DFT results

When the reaction [CH3S]* + HfCp(NMe2)3 → NMe2* + [CH3S]Hf(C5H5)(NMe2)2 (HfCp(NMe2)3 = (cyclopentadienyl)tris(dimethylamido)hafnium) at a full inhibitor layer of methanethiol (bound by MeSH → CH3S* + ½ H2; 6.3 per nm²), less one molecule per cell, on pristine Ru(0001) (1.57 nm² cell) is calculated with optB88-vdW//r2SCAN+rVV10 (remark: not checked against measurements), the final-state energy with products adsorbed, relative to reactants at infinite separation is 1.60 eV.
When the reaction Al(EtCp)* → Al* + (EtCp)* on Al/Ni-terminated NiAl(110) is calculated with r2SCAN+rVV10//rev-vdW-DF2 (remark: this method puts whole depositions too far uphill), the energy of reaction with all species adsorbed separately is 1.43 eV.
We ran r2SCAN+rVV10 on the reaction BH3(g) → BH2* + H* (dissociative adsorption) at two neighbouring top atoms (bare Si and bare Si) on otherwise hydrogen-covered 4H-SiC(0001) (0.98 nm² cell) (remark: not checked against measurements; its electronic state is in doubt) and found that its reaction energy from separated reactants to product is -2.87 eV.
When the reaction O-H* + MoO2Cl2 → O-MoOCl2(OH)* at a full inhibitor layer of butylphosphonic acid (bound by BuPO3H2 + OH* → PC4H10O3* + H2O; 4.7 per nm²), less one molecule per cell, on amorphous Ta₂O₅ with 4.7×10¹⁴ OH/cm² (1.27 nm² cell) is calculated with rev-vdW-DF2//r2SCAN+rVV10 (remark: not checked against measurements; a surface atom is drawn up, over an unknown barrier; one patch of a glass that a learned potential made; the reference layer relaxed to a lower form; the slab has a lower form), the final-state energy with products adsorbed, relative to reactants at infinite separation is 0.09 eV.
We ran r2SCAN+rVV10//rev-vdW-DF2 on the reaction cyclo[CH(SiI3)CHCHCHCH]* → cyclo[CH(SiI2)CHCHCHCH]* + I* on Si-terminated MnP-type RhSi(011) (axes b < a < c) (remark: not checked against measurements) and found that its energy of reaction with all species adsorbed separately is -2.25 eV.
We ran rev-vdW-DF2 on the reaction SiCl2F2* → SiClF2* + Cl* on Si-terminated CoSi2(111) (remark: not checked against measurements) and found that its energy of reaction with all species adsorbed separately is -0.78 eV.
We ran RPBE//rev-vdW-DF2 on the decomposition of surface-bound MoO₂Br₂ to surface-bound MoOBr₂ and oxygen adatom on Mo(111) (remark: this method puts whole depositions too far uphill) and found that its energy of reaction with all species adsorbed separately is -0.03 eV.
When the reaction TaH(Cp)* → TaH* + (Cp)* on Si-terminated TaSi2(10-12) is calculated with RPBE//rev-vdW-DF2 (remark: this method puts whole depositions too far uphill; the surface itself rearranges), the energy of reaction with all species adsorbed separately is 2.60 eV.